Computed values

PbBr2 (space group P63mc), sheet, 2 layers; rev-vdW-DF2; conduction band minimum below the vacuum level: 4.47 eV
GaAl2P3(11-20) surface (space group P3m1), film thickness 7.8 Å; MS2; conduction band minimum below the vacuum level: 4.24 eV
α-quartz GeO2 (space group P3221), (0001) surface, 5.6 Å film; DFT (LDA); conduction band minimum below the vacuum level: 6.18 eV
YTaO4 (yttrium tantalate) (space group P2_1), (100) surface plane, film thickness 15.3 Å; HSE06@PBE; conduction band minimum below the vacuum level: 3.23 eV